DFT results

PET-OMat-S (machine-learned potential) gives Ni3Sn2Sb2 [C2/m, no. 12] a formation enthalpy of -0.20 eV atom⁻¹. LDA gives Ge2SSe [R-3m] (remark: doubtful: it includes the strain energy of another functional's geometry) a formation enthalpy of -0.35 eV atom⁻¹. PET-OMAD-S+D3(BJ) (machine-learned potential) gives SbScSe2Te [R3m] a formation enthalpy of -0.80 eV atom⁻¹. PBE+D3(BJ) predicts that TiMoS2Se2 [Pm] has a formation enthalpy of -0.91 eV atom⁻¹. PET-OMat-S (machine-learned potential) gives CoP6Te2 [P-62m, no. 189] (remark: doubtful: it relaxed to a cell whose proportions differ from the given one's by over 8%) a formation enthalpy of 0.37 eV atom⁻¹. LDA predicts that orthorhombic MgSiN2 [Pna21] has a formation enthalpy of -1.52 eV atom⁻¹. rev-vdW-DF2 predicts that strontium subnitride [R-3m, no. 166] has a formation enthalpy of -0.70 eV atom⁻¹. optB88-vdW gives CuIrNiAl [R3m] a formation enthalpy of -0.23 eV atom⁻¹. PBEsol gives RbLuTi2O6 [Amm2, no. 38] (remark: doubtful: it includes the strain energy of another functional's geometry) a formation enthalpy of -2.99 eV atom⁻¹. PBEsol gives NaCsGeCl6 [F-43m, no. 216] a formation enthalpy of -1.34 eV atom⁻¹. LDA gives AlCu [P-6m2, no. 187] a formation enthalpy of -0.13 eV atom⁻¹. In the lab, AlCu (C2/m) shows a formation enthalpy of -9.5 kcal/mol (298 K). PBE predicts that tetragonal tungsten(VI) oxide [P4/ncc, no. 130] has a formation enthalpy of -2.16 eV atom⁻¹. Experiment gives WO3 (monoclinic, P21/c) a formation enthalpy of -842.7 kJ/mol (298 K). LDA gives ScPb2NbO6 [Amm2, no. 38] (remark: doubtful: it includes the strain energy of another functional's geometry) a formation enthalpy of -2.62 eV atom⁻¹. PW91 predicts that Sn4GeSiO8 [P3m1, no. 156] (remark: doubtful: it includes the strain energy of another functional's geometry) has a formation enthalpy of -1.40 eV atom⁻¹. PBE predicts that PrMn9Bi5 [P6_3/mmc, no. 194] has a formation enthalpy of 0.40 eV atom⁻¹. PET-MAD-S 1.6 (machine-learned potential) gives Zn4SeTe3 [I-42m, no. 121] a formation enthalpy of -0.65 eV atom⁻¹. LAK gives Ge2SbAuO5 [P3m1, no. 156] (remark: doubtful: it includes the strain energy of another functional's geometry) a formation enthalpy of -0.76 eV atom⁻¹. optB86b-vdW predicts that WMoS2Se2 [Pm, no. 6] (remark: doubtful: it includes the strain energy of another functional's geometry) has a formation enthalpy of -0.81 eV atom⁻¹. r²SCAN predicts that CaMn2Te3 [P-3m1, no. 164] (remark: not the ground state) has a formation enthalpy of -0.95 eV atom⁻¹. PBEsol predicts that Co2PtRh [Cmmm] (remark: doubtful: it includes the strain energy of another functional's geometry) has a formation enthalpy of 0.02 eV atom⁻¹. MACE-MPA-0 (machine-learned potential) gives LiHgAs3O6 [R3, no. 146] a formation enthalpy of -1.21 eV atom⁻¹. LDA gives Cs2ClBr [P4/mmm, no. 123] a formation enthalpy of -2.16 eV atom⁻¹. LDA gives Ba2Ge2Se3Te3 [Cm, no. 8] a formation enthalpy of -0.75 eV atom⁻¹. SevenNet-l3i5 (machine-learned potential) predicts that PbSiC2 [P3m1] has a formation enthalpy of 0.84 eV atom⁻¹.